Calculated properties

Crystal	Case	Theory	Remark	Result
SiGe (F-43m) with Pb on 1.56% of the Si sites (3.7×10²⁰ cm⁻³)	ordered alloy, periodic array of neutral dopants, at the undoped r2SCAN lattice, no spin-orbit coupling	LAK on r²SCAN geometries	not checked against measurements	L-valley energy relative to the conduction band minimum in the undoped host 0.451 eV; dopant-induced change in the L-valley offset from the conduction band edge -0.027 eV
the aqueous equilibrium [MoO(OH)3(H2O)] + C6H8O7 ⇌ [MoO(C6H5O7)(H2O)2] + 2 H2O	ligand, in any protonation state: citrate	PBE0-D3(BJ)/SMD//B3LYP-D4 with 12 explicit outer waters	not checked against measurements, and ωB97M-V/SMD's mean absolute error on binding constants is 2.5 log units	log K at 25 °C 7.5
baddeleyite-type hafnium(IV) oxide	nearest-neighbor Nb_Hf–C_O pair, most stable configuration of each charge state	DFT (r2SCAN)	not checked against measurements	relaxation volume ΔV_rel of the -2 charge state, Fermi energy at the valence band edge 7.8 Å3; V_rel (q = -2, EF = CBM) 6.0 Å3
the aqueous cleavage of the Si-Cl bond of Si(SiH3)3-Cl (a cluster model of silicon after a halogen's etch) by water	4 further explicit waters, in pure water, associative path	ωB97M-V/SMD//B3LYP-D4	this method missed its lab check	maximum Gibbs energy rise from the reactants or any minimum to a later transition state at 25 °C 27.8 kJ mol⁻¹; decadic logarithm of the Eyring–Polanyi rate per bond in s⁻¹ at 25 °C in neat water 7.9